Computed values

When Rb₂TlSbO₄ in Imm2, orthorhombic is calculated with mBEEF, the calculated lowest direct bandgap is 3.224 eV.